an As dangling bond (backed by one As, one Ga and one In) near the interface of Al2O3 on As-terminated In0.5Ga0.5As(001) (1.4 Å into the In0.5Ga0.5As from interface 2, the lower As-terminated (001) face of In0.5Ga0.5As against Al2O3, total charge 0, reaction: among the atoms of As• + H2S, a step that forms As-S) was studied in HSE06 (remark: one path at one site in one model; a more direct path may be much lower; the start was held apart, and is no minimum; a doubtful saddle; no saddle lies above both ends; not checked against measurements), where its forward reaction barrier equals 0.00 eV.